{"formula": "monoclinic Fe3V2O8", "sg": "C2/m", "xc": "r2SCAN", "magnetic-moment-induced volume change ΔV/V [%]": 11.12, "magnetic deformation Σ_M [%]": 2.15}
{"formula": "rhombohedral Li3Ni4PtGa2", "sg": "R-3m", "xc": "r2SCAN", "B_0 [GPa]": 132}
{"formula": "Mg4Pt3H6", "sg": "Im-3m", "xc": "r2SCAN", "volume per atom [Å3/atom]": 10.6}
{"formula": "hexagonal Co7Pt", "sg": "P-6m2", "xc": "PBE", "volume per atom [Å3/atom]": 11.6}
{"formula": "monoclinic Cs3TaSnSb4", "sg": "P2_1", "xc": "r2SCAN", "theoretical density [g/cm^3]": 4.78, "energy relative to competing phases [meV per atom]": 131, "cohesive energy (E_coh) [eV atom⁻¹]": 2.95}
{"formula": "B2 CoGa", "lab value": "formation enthalpy = -71 kJ/mol (B2)", "xc": "r2SCAN", "ΔH_f [eV atom⁻¹]": -0.19}
{"formula": "cubic OsIrBe2", "sg": "Fm-3m", "xc": "PBE", "volume per atom [Å3/atom]": 11.0}
{"formula": "tetragonal RbZnGaAs2", "sg": "I-4m2", "xc": "r2SCAN", "magnetic moment [μB/atom]": 0.00}